DFT results

According to DFT-r2SCAN, MgZrFe4 in F-43m has a V_zz(Mg) of 0.00 ×10²¹ V/m², a V_zz(Zr) of 0.00 ×10²¹ V/m², a V_zz(Fe) of -7.18 ×10²¹ V/m² and an electric field gradient asymmetry η at the iron nucleus of 0.00. At the r2SCAN+rVV10 level, TcIBr₃ in Cc, no. 9 shows a mean atoms-in-molecules (AIM) charge on Tc of 1.27 e, a mean atoms-in-molecules (AIM) charge on I of -0.15 e and a mean atoms-in-molecules (AIM) charge on Br of -0.37 e.